Calculated properties

r2SCAN+U gives cubic perovskite AgNiF3 (Pm-3m) a ρ of 6.03 g/cc and a decomposition energy ΔE$_{d}$ (compound minus competing phases) of 27 meV per atom.

r2SCAN+rVV10 gives MoS$_{4}$Te$_{2}$Ti$_{2}$ (P6$_{3}$/mmc, no. 194) a ρ of 4.98 g/cc, a decomposition energy ΔE$_{d}$ (compound minus competing phases) of 35 meV per atom, an atomisation energy per atom of 4.79 eV/atom and a D(E$_{F}$) of 0.22 per eV per atom.

DFT-r2SCAN predicts that AlFe$_{3}$Pt$_{2}$ (P2/m, no. 10) has a ρ of 11.97 g/cc, a decomposition energy ΔE$_{d}$ (compound minus competing phases) of 112 meV per atom, an atomisation energy per atom of 5.22 eV/atom and a D(E$_{F}$) of 0.52 per eV per atom.

r2SCAN+rVV10 gives AsHgSb (R3m, no. 160) a ρ of 7.66 g/cc, a decomposition energy ΔE$_{d}$ (compound minus competing phases) of 75 meV per atom, an atomisation energy per atom of 2.13 eV/atom and a D(E$_{F}$) of 0.18 per eV per atom.